Calculated properties

In-Ga-O in the amorphous phase (In:Ga at. ratio 2:1), Ga atom (bonded to 5 O; 3.83 Å from the defect) (the higher in coupling of 2 such) at interstitial H (charge -1; as H on metal; nearest metals Ga at 1.8 Å, In at 1.9 Å, Ga at 2.5 Å, Ga at 2.9 Å and Ga at 3.1 Å); LAK on r2SCAN geometries (remark: such values missed their lab check; a learned potential made the glass; usually not the lowest form at this charge); C_Q (e²qQ/h) of ⁷¹Ga: 20.6 MHz
gas-phase reaction TiCl3(OtBu) → TiCl3(OH) + Me2C=CH2; PBE0-D3(BJ) (remark: not checked against measurements); entropy of activation at 298 K and 1 bar (one step): 16 J/(mol K)